{"compound": "gas-phase reaction [WF5]2 → 2 WF5", "method": "CCSD(T)//PBE0-D3(BJ)", "remark": "not checked against measurements; a ground state's spin is unsure", "dissociation enthalpy at 298 K [kJ mol⁻¹]": 156.4}